amorphous In-Ga oxide (In:Ga = 2:1), O atom (of a hydroxyl; neighbours In at 2.15 Å (which has 5 O), In at 2.30 Å (7 O), In at 2.56 Å (7 O); H at 0.967 Å; 0.97 Å from the defect) at interstitial H (charge -1; as a hydroxyl; nearest metals In at 2.6 Å, In at 2.6 Å, Ga at 2.8 Å, Ga at 2.9 Å and In at 2.9 Å) / LAK ΔSCF on r2SCAN geometries (remark: a learned potential made the glass; it may ionize in a larger cell; metals trap two of the electrons, and in HSE06 such forms are almost never as stable as charge +1; includes a lasting rearrangement of the glass; without the cell's charged background, about 0.2 eV higher per unit of positive charge) / O 1s XPS binding energy shift vs. the mean over O atoms in the defect-free film 0.77 eV
antipolar orthorhombic (Pbca) HfO2 with Lu on 6.25% of the cation sites and compensating vacancies on 1.56% of the O sites, clamped to the polar phase's (111) plane at -2% biaxial strain, in its own lowest orientation, one quasi-random Hf30Lu2O63 cell / r2SCAN+rVV10 (remark: not checked against measurements) / shortest pseudocubic lattice parameter 4.966 Å / second-longest pseudocubic lattice parameter 5.038 Å / maximum pseudocubic lattice parameter 5.190 Å
amorphous SiOₓ with x = 1.75 (modelled as Si40O70), reaction Si-O + HBr → Si-Br + H-O of one molecule with one Si-O bond, at one 1.62 Å bond picked as typical, with the attacked Si bonded to 4 O, and the leaving O to 2 Si at an angle of 127° to the bond / rev-vdW-DF2 on r2SCAN+rVV10 geometries (remark: the same calculation in r2SCAN+rVV10 missed its lab check on reaction energies; the glass is a bond-switching model; the attacked bond doesn't fully break) / energy change on reaction, starting from the free gas and the gas-free glass (negative when favoured) 1.29 eV
amorphous In-Ga oxide (In:Ga = 3:1), In atom (neighbours O at 2.09, 2.16, 2.20, 2.27, 2.27 and 2.27 Å; nearest metal Ga at 3.25 Å; 5.6 Å from the defect) at an O vacancy holding one H (charge 0; as H on metal; the missing O was bonded to 2 In and 1 Ga; nearest metals In at 2.0 Å, Ga at 2.2 Å, Ga at 2.9 Å, In at 3.3 Å and In at 3.6 Å) / LAK on r2SCAN geometries (remark: not checked against measurements; a learned potential made the glass; it may ionize in a larger cell; the isotropic part lacks core polarization; this form is never the stable one in HSE06) / ¹¹⁵In Fermi contact hyperfine coupling 133 MHz / ¹¹⁵In hyperfine coupling tensor principal component (smallest in magnitude) 131 MHz / ¹¹⁵In hyperfine coupling tensor principal component (intermediate in magnitude) 132 MHz / A_max(¹¹⁵In) (hyperfine principal value of largest magnitude) 136 MHz
diamond cubic Si (Fd-3m), Au on Si's site next to Sn on Si's site, net spin 2 μB at charge +1 and 1 μB at charge 0 / HISS + one-dimensional multiphonon theory with HSE06 coupling (remark: the spin is unsure; the carrier changes its orbital on the way; from an extrapolated curve; such values missed their lab check badly, and real capture can be far faster) / hole capture cross-section σp at 300 K via direct multiphonon emission, defect charge q = 0 before capture 4.6e-16 cm²
bare Mo(110) surface, C atom (in C2H6N; bonded to 3 H and N; one of 4 alike) of the adsorbed product of the step Ti(NMe2)3* → Ti(NMe2)2* + NMe2* (earlier: Ti(NMe2)4 dissociates at its bond to NMe2), at a coverage of 0.89/nm² / r2SCAN ΔSCF on r2SCAN+rVV10 geometries (remark: not checked against measurements; the product may have lower forms) / core-level C 1s binding-energy shift (relative to C bonded to 3 H and N in gaseous Ti(NMe2)4, a mean over 8 such atoms, after adding the adsorbate-free surface's work function) -0.69 eV / initial-state part of the C 1s shift (relative to C bonded to 3 H and N in gaseous Ti(NMe2)4, a mean over 8 such atoms, after adding the adsorbate-free surface's work function) 1.55 eV / final-state (screening) part of the C 1s shift (relative to C bonded to 3 H and N in gaseous Ti(NMe2)4, a mean over 8 such atoms, after adding the adsorbate-free surface's work function) -2.24 eV
the reaction CHCHCCHCCHCH* → CHCHCCHC* + C2H2* on Al/Cu-terminated η2-CuAl(001) (axes b < c < a) / harmonic transition-state theory on optB88-vdW//rev-vdW-DF2 (remark: the same calculation in rev-vdW-DF2 missed its lab check on barriers) / log10 of the rate constant of the forward reaction in s⁻¹ at 200 °C -10.2 / log10 of the rate constant of the forward reaction in s⁻¹ at 300 °C -6.1 / log10 of the rate constant of the forward reaction in s⁻¹ at 400 °C -3.2 / log10 kb (s⁻¹ per site, unit coverages) at 300 °C 2.0
(0001)-oriented α-Al2O3 with a hydroxylated surface (15.3 bridging OH sites/nm²), band of the twist of CH2 bonded to C and Ru (mixed with the rock of CH3 bonded to C; rock of CH2 bonded to C and Ru; one mode per cell) at the reacting site after the step Ru(dmbd)(CO)3 → Ru(dmbd)(CO)2* + CO (dmbd = 2,3-dimethylbutadiene), computational cell 1.4 nm² in area / r2SCAN+rVV10 (remark: such values missed their lab check in r2SCAN+rVV10; the product may have lower forms) / harmonic frequency 1035 1/cm
the gas-phase ion-pair formation e⁻ + TaCl4(SMe) → TaCl3(SMe)⁺ + Cl⁻ + e⁻ / CCSD(T)//ωB97X-D3(BJ) (remark: not checked against measurements) / Eth (thermochemical, 0 K) 7.03 eV
monolayer of WSe2, one impact of a neutral 25 eV Ar atom, incident along the normal, aimed at a point 0.1 Å from the highest W atom, on a line that passes 1.84 Å from Se at the top and 1.87 Å from Se at the top, slab at 0 K, at the moment of the greatest force on the projectile / PBEsol on r2SCAN geometries (remark: not checked against measurements; one trajectory, not a mean) / PE vs. resting slab + distant projectile 15.81 eV
the reaction AlH(CH3)2* → AlH(CH3)* + CH3* on Al/Ru-terminated RuAl(110) / rev-vdW-DF2 (remark: this method missed its lab check; it probably has a faster way to split; the saddle is mainly another motion than the bond's breaking) / ETS − EIS, with the adsorbed reactant as initial state 0.06 eV / TS energy vs. gas-phase reactant -2.75 eV
cadmium telluride (CdTe), tellurium divacancy, charge 0, atom: Te with 4 Cd at 2.81 to 2.99 Å, 4.5 Å from the defect / HSE06 ΔSCF on r2SCAN geometries (remark: such values missed their lab check, which had only other elements) / ΔEB(Te 3d) relative to the perfect crystal -0.22 eV
4H-silicon carbide, H interstitial neighboring a P-for-C substitution, C site with quasi-cubic stacking, spin magnetic moments of 1 μB in the +1 charge state and 0 μB in the 0 charge state, with the +1 state in a metastable atomic configuration / r2SCAN (remark: one charge is never the lowest (negative U); such barriers missed their lab check, and real ones can be far lower) / ΔEb for electron capture, q = +1 (classical, from potential energy curves along the configuration coordinate) 1.42 eV / classical thermal barrier for hole capture from the 1D configuration-coordinate model, starting charge state 0 0.06 eV / Marcus hole-capture barrier, q = 0 0.07 eV
beta-Ga2O3 (C2/m), Ca on Ga's site next to a vacancy of Ga, on the Ga site with 4 O neighbours at a mean 1.84 Å and the Ga site with 6 O neighbours at a mean 2.00 Å, net spin 0 μB at charge -2 and 1 μB at charge -3, in a metastable form at charge -2 / HISS (remark: one charge is never the lowest (negative U); may be a broken-symmetry spin state; the pair isn't bound at some charges; an unsure charge correction; the host also self-traps holes; from an extrapolated curve; such barriers missed their lab check, and real ones can be far lower) / classical thermal barrier for hole capture from the 1D configuration-coordinate model, starting charge state -3 0.16 eV
SnO2(110) (rutile, initially clean) + 7.0 HF(ads) per nm², reaction HF(g) → HF(surface, split or whole), periodic surface cell, 1.29 nm² in area / HSE06//r2SCAN+rVV10 (remark: not checked against measurements; sensitive to the slab's thickness) / mean energy of reaction for building up this coverage from zero -1.38 eV / incremental reaction energy, averaged from 4.7 per nm² up to this coverage -0.57 eV
α-quartz SiO2(0001) with 9.7 geminal silanols per nm², then modified (OH replaced by Cl: 9.7 per nm²), recoil ejection of OSiCl3 from the surface, kick along the outward normal to the group OSiCl3 as a whole, which has 1 O-Si bond to the surface and whose O lies 2.95 Å below the highest atom, 1.44 nm² cell at 0 K / RPBE on r2SCAN geometries (remark: not checked against measurements) / frozen-geometry removal energy E_rem of neutral OSiCl3 4.10 eV